SevenNet-l3i5 (machine-learned potential) predicts that tetragonal Cs₄F₂ICl (P4/m, tetragonal) (remark: doubtful: the cell and its end members may not have kept one structure) has an energy of mixing from Cs2FI and Cs2FCl in the P4/mbm structure of 7.186 meV/atom.